Calculated properties

[r2SCAN] S-for-Cu substitution at the coincidence-site-lattice interface of θ-CuAl2(001) (Al-terminated) and α-quartz SiO2(0001) (O-terminated), substitutional solute on the Cu sublattice at 1.2 Å from the interfacial plane, 1.08 nm² per solute, 3:5 supercell matching, rotation 15°, in-plane strain in SiO2 of 3.5% and -0.4% (remark: not checked against measurements; an idealized interface, with no sites tried inside the SiO2; the partner has distorted; the solute relaxes over 1 Å off that site): segregation energy from its most stable form, off the lattice sites beside an empty Cu site, in bulk CuAl2 (negative if bound) = -2.01 eV